{"formula": "AgPd2Te4", "sg": "Fd-3m", "xc": "r²SCAN+rVV10", "reflectance at 450 nm [%]": 53, "reflectance at 550 nm [%]": 53, "reflectance at 633 nm [%]": 50, "reflectance at 650 nm [%]": 51}
{"formula": "Ti12Zn3Ga", "sg": "P4/mmm", "xc": "r2SCAN meta-GGA", "dNN(Ti–Ga) [Å]": 2.83, "nearest-neighbour Ti–Ti distance [Å]": 2.83, "dNN(Ti–Zn) [Å]": 2.83}
{"formula": "Pd5Au6", "sg": "Cmmm", "xc": "r2SCAN meta-GGA", "interband ε2 at 0.5 eV": 50, "interband ε2 at 0.75 eV": 35, "interband ε2 at 1 eV": 33, "interband ε2 at 1.25 eV": 29, "interband ε2 at 1.5 eV": 22, "interband ε2 at 2 eV": 16}
{"formula": "KLiBaCl4", "sg": "P21/m", "xc": "r²SCAN+rVV10", "electron effective mass along the b axis [m_0]": 0.44, "electron effective mass at 6° from the c axis [m_0]": 0.55, "effective electron mass at 6° to the a* axis [m_0]": 0.75}
{"formula": "K4MnNp3Te8", "sg": "R-3m", "xc": "r²SCAN+rVV10", "formation energy [eV atom⁻¹]": -1.3}
{"formula": "BiGaCl4", "sg": "C2/c", "xc": "r²SCAN+rVV10", "DOS effective mass md* of the conduction band [m_0]": 1.0, "300 K effective density of conduction-band states NC [cm⁻³]": 2.6e+19, "ΔE to next CB [eV]": 0.01, "mh [m_0]": 4.1, "DOS effective mass m*_DOS (holes) [m_0]": 3.4, "effective density of states at the valence band edge at room temperature [cm⁻³]": 1.5e+20}
{"formula": "C32H32N2", "sg": "P-1", "xc": "r²SCAN+rVV10", "band gap pressure coefficient [meV/GPa]": -69.0, "theoretical band gap volume deformation potential [eV]": 0.92, "theoretical derivative of the smallest direct gap with respect to ln V [eV]": 0.83, "B [GPa]": 13.4}
{"formula": "KRe2O4F7", "sg": "P2/c", "xc": "r²SCAN+rVV10", "elastic tensor component C46 [GPa]": -0.2}